{"formula": "PtAl₂", "sg": "Fm3̄m, no. 225", "case": "interstitial bromine, Br pushes one Pt aside and takes its lattice position, HBr/H₂ atmosphere at 1 bar of each gas, barring compound formation", "xc": "RPBE on rescaled r2SCAN geometries", "remark": "not checked against measurements; the lowest interstitial has a host atom off its site, which may take a high barrier to reach; in the undisturbed crystal it would dissolve less, bind to vacancies much more strongly and perhaps move faster", "log10 of the bromine solubility (atoms per host atom) at 100 °C": -30.8, "log10 of the bromine solubility (atoms per host atom) at 400 °C": -18.9, "log10 of the bromine solubility (atoms per host atom) at 800 °C": -13.3}